Computed values

Cd4SnS3Se2 (I4/mmm), at 1 GPa by r2SCAN => average volume per atom 22.0 Å^3/atom
Ca2 Rh1 (Fm-3m, No. 225) by PET-OMat-S (machine-learned potential) => E$_{form}$ -0.23 eV per atom
TiNbN2 (R-3m) by optPBE-vdW => DOS near E$_{F}$ (about ±0.2 eV) 0.452 states/eV per atom, Fermi-surface average of v$_{F}$ 6.868 10⁵ m/s
nitronium nitrate (N$_{2}$O$_{5}$), P = 2 GPa by HSE06+D3 => calculated band gap E$_{g}$ 3.13 eV